Computed values

ceria (CeO2), Mo interstitial defect (Mo_i), optimal growth conditions for doping, Mo at -0.04 eV on a chemical-potential scale where the pure element is 0 by r2SCAN with HSE06 band edges (remark: a lower state may be missing; not checked against measurements) -> formation energy with Fermi level at valence band top (charge +3) -6.19 eV, formation energy with Fermi level at valence band top (charge +2) -4.46 eV, formation energy with Fermi level in mid gap -0.84 eV
a-In–Ga–Zn–O with cation ratio In:Ga:Zn = 5:1:6, O atom (bonded to 1 In, 1 Ga and 2 Zn; 3.02 Å from the defect) at interstitial H (charge -1; as a hydroxyl; nearest metals Zn at 2.1 Å, In at 2.4 Å, Zn at 2.5 Å, Zn at 2.6 Å and Zn at 2.9 Å) by LAK on r2SCAN geometries (remark: such values missed their lab check; a learned potential made the glass; the structure isn't a minimum in HSE06; it may ionize in a larger cell; metals trap two of the electrons, and in HSE06 such forms are almost never as stable as charge +1; includes a lasting rearrangement of the glass) -> quadrupole coupling C_Q of ¹⁷O -2.99 MHz